Computed values

Formula; Symmetry; Case; Functional; Remark; Result
Zr2Co12Si7; P-6; Ga_{Si} center (site 1 of 3), substituted fraction x = 1/14; GGA-PBEsol; doubtful: the moment doesn't fit the electron count, so bands are partly filled on this k-mesh; calculated occupied-unoccupied gap 0.000 eV
Pt3CuAl2; P4/mmm; Ag_{Cu} center, substituted fraction x = 1/4; r2SCAN+SOC; -; substitution energy 0.4 eV